First-principles data

formula	space group	system	functional	result
LaPtPO	P4/nmm	lattice fixed to that of LaPtAsO	LAK	D(E) averaged from about 0.2 eV below to about 0.2 eV above EF 0.295 states/eV per atom
Cr3Sn	Pm-3n	lattice fixed to that of Mo3Sn	DFT-LDA	D(E) averaged from about 0.2 eV below to about 0.2 eV above EF 1.230 states/eV per atom; largest local spin magnetic moment μ_spin 0.000 μB